Q: What does the study of a defect (r²SCAN+rVV10, against HSE06's band edges) give for a Li interstitial defect in RhBi7Br8 (P21/c)?
A: The E_f(defect) at EF = (EV + EC)/2 for the most favorable chemical potentials is 0.33 eV and the interstitial E_f at EF = Eg/2 (elemental chemical potential) is -2.05 eV.